* C5 Ti3 Zr2 [Immm], (010) surface plane, 8.9 Å film: r2SCAN vacuum work function 4.11 eV
* Ga1 Ru5 Ti4 [P4/mmm], (110) surface plane, 8.6 Å film: HSE06 vacuum work function 4.52 eV
* CoAs2O6 [P-31m], (11-20) surface, 9.6 Å film: LDA (remark: not the ground state) vacuum work function 6.21 eV
* Cr2 Pt8 V1 [Immm], (001) surface plane, 17.3 Å film: PBEsol vacuum work function 5.06 eV
* Ba3LaAg4 [P4/mmm], (110) surface, 5.6 Å film: r2SCAN vacuum work function 2.37 eV
* Al3 Ru1 Sn2 Y3 [P6̄2m], (101̄0) surface plane, 18.6 Å film: HSE06 vacuum work function 3.29 eV
* La3 P2 S1 [P3̄m1], (112̄0) surface plane, 6.3 Å film: r2SCAN vacuum work function 2.75 eV
* Co2 Ga2 Sr1, film with its surfaces parallel to the (100) planes, about 10 Å thick: BEEF-vdW vacuum work function 3.58 eV
* Ca1 Ir2 Zr1 [P4/mmm], (110) surface plane, 6.8 Å film: LDA vacuum work function 3.55 eV
* Co4 Ni5 [I4/mmm], (001) surface plane, 5.2 Å film: PBEsol vacuum work function 4.95 eV
* AlB2-type chromium diboride [P6/mmm], (101̄1) surface plane, 7.7 Å film: TM vacuum work function 5.03 eV [measured: CrB2 (P6/mmm): work function = 3.36 eV]
* Ag1 Ge1 P3 Si1 [Cm], (010) surface plane, 5.6 Å film: r2SCAN vacuum work function 5.39 eV
* Cl6 Cu2 Mo1 [R3], two-dimensional structure, 1 layer: r2SCAN vacuum work function 6.00 eV
* Ca4 N1 Sn2 [I4₁/amd], (001) surface plane, 21.5 Å film: TM vacuum work function 3.65 eV
* Co7 Nb2 [C2/m], (001) surface plane, 5.8 Å film: r2SCAN (remark: doubtful) vacuum work function 4.80 eV
* In1 Mg2 Y3 [P4/mmm], (110) surface plane, 8.0 Å film: r2SCAN vacuum work function 3.75 eV
* La5 Pt1 Zn4 [P4/mmm], (110) surface plane, 10.5 Å film: PBEsol vacuum work function 2.90 eV
* As2 Bi1 Y3 [P3̄m1], (101̄0) surface plane, 10.7 Å film: WC vacuum work function 3.81 eV
* WIr2Al [P4/mmm], (110) surface, 4.0 Å film: HSE12s+SOC vacuum work function 4.87 eV
* C2 Mo1 U1 [Pnma], (001) surface plane, 16.5 Å film: LDA+SOC vacuum work function 5.02 eV
* Ag1 Sr5 Zn4 [P4/mmm], (101) surface plane, 7.5 Å film: PBEsol vacuum work function 3.08 eV
* Au1 Cl1 Te2 [Cm], (010) surface plane, 4.0 Å film: PBEsol vacuum work function 5.35 eV
* CaNi4Sn2 [I4/mcm], (101) surface, 8.1 Å film: r2SCAN vacuum work function 3.95 eV
* Ru2 Sn1 U2 [P4/mbm], (100) surface plane, 11.2 Å film: r2SCAN+SOC vacuum work function 3.29 eV